Simulation summary

## ordered Cs0.5Li1.5S in P-3m1, trigonal, +1% (0001) biaxial strain
PW91 results
electron effective mass: 0.44 mₑ

## Ba6SiGeO10 in I-42m, -1% biaxial strain in the (110) plane
r2SCAN results
remark: doubtful
electron effective mass: 1.80 mₑ

## Na2BiSbO6 in R3, rhombohedral, +0.5% (0001) biaxial strain
SCAN results
remark: doubtful: the cell isn't fully relaxed
electron effective mass: 0.44 mₑ

## TiSn2SiO8 in P3m1
PBEsol results
electron effective mass: 0.73 mₑ

## Ge2SSe in Pmn21, +0.8% biaxial strain in the (010) plane
rev-vdW-DF2 results
remark: doubtful
electron effective mass: 0.27 mₑ

## TiSi2GeO8 in P-1, triclinic, constrained to the SnSi2GeO8 lattice
LDA+U results
remark: doubtful
electron effective mass: 1.55 mₑ

## MgCdSn2O6 in R3
AM05 results
electron effective mass: 0.21 mₑ

## Cs2SiCl2F4 in I4/mmm, tetragonal, -1% (110) biaxial strain
vdW-DF-C09 results
electron effective mass: 0.57 mₑ

## Cs4P3Cl3 in Cm
LDA results
electron effective mass: 2.11 mₑ

## ordered PbS0.2Te0.8 in R3m, rhombohedral
PBE results
electron effective mass: 0.42 mₑ

## α-Ga4GeO8, [010], [001] shear strain component = +6.75%
LDA results
electron effective mass: 0.26 mₑ

## In3TeSeS in Cm, monoclinic
r2SCAN+rVV10 results
electron effective mass: 0.14 mₑ

## PbSrZr2O6 in Amm2
r2SCAN results
remark: doubtful
electron effective mass: 0.90 mₑ

## Ba2ScTaO6 in Amm2, orthorhombic
PBE results
electron effective mass: 0.76 mₑ

## SnSiO3 in P2/c
PBEsol results
electron effective mass: 0.35 mₑ

## SnSSe in P3m1, trigonal, +1.6% (0001) biaxial strain
PBEsol+D3 results
electron effective mass: 0.29 mₑ

## wurtzite AlN in P63mc, hexagonal, -2% axial strain in the [0001] direction
PBEsol results
electron effective mass: 0.31 mₑ

## ordered Sc0.5In0.5N in P4/mmm, tetragonal, -1.5% axial strain in the [001] direction
PBE results
electron effective mass: 0.09 mₑ

## Ba2AgSb in Fm-3m, cubic, +0.5% (110) biaxial strain
PBE results
remark: doubtful: the gap is so narrow that the bands may be inverted
electron effective mass: 0.15 mₑ

## ordered PbZr0.5Ti0.5O3 in I4/m, tetragonal
PBE results
remark: doubtful
electron effective mass: 0.82 mₑ

## dolomite-type Mg0.5Cd0.5CO3 in R-3, rhombohedral, [1-100], [0001] shear strain component = +1.8%
WC results
remark: doubtful
electron effective mass: 0.91 mₑ

## CsRbAu2 in P4/mmm
PBE results
remark: doubtful
electron effective mass: 0.27 mₑ

## SrAl2ZrO6 in P4/mmm
PBEsol results
electron effective mass: 0.59 mₑ

## Sn2Ge2Se5S3, sheet, -1.2% biaxial strain in its plane
PBE results
electron effective mass: 0.38 mₑ